C1 Cu1 Mg1 Ni2 (P4/mmm)
functional: DFT-LDA
atomic volume: 10.8 Å³/atom

AgCN (P6mm)
functional: rVV10
remark: doubtful: it relaxed to a cell whose proportions differ from the given one's by over 8%
direction-averaged hole mass m$_h$ (harmonic mean): 1.352 m_0
elastic stiffness coefficient c$_{11}$: 24.21 GPa
elastic stiffness coefficient c$_{12}$: 9.49 GPa
elastic stiffness coefficient c$_{13}$: 6.18 GPa
elastic stiffness coefficient c$_{33}$: 468.0 GPa